Calculated properties

When the Fd-3m silicon host with indium impurities at 3.12% occupancy of the Si site (1.5×10²¹ cm⁻³) (periodically repeated neutral dopants, lattice constants fixed at the undoped r2SCAN values, no SOC) is calculated with DFT-r2SCAN (remark: not checked against measurements), the ΔE on doping of the lowest split VBM level is -0.830 eV, the spectral weight of the lowest VBM-derived level is 15 %, the doping-induced shift of the second-lowest sublevel of the split valence band edge is 0.305 eV and the spectral weight of the second-lowest VBM-derived level is 82 %.